* tetragonal Ag1 In1 Se4 Sn1 (103) surface in I-4: r2SCAN+rVV10 surface energy 0.57 J/m²
* Li6Au in Cmcm, (221) surface: PBEsol surface energy 0.58 J/m²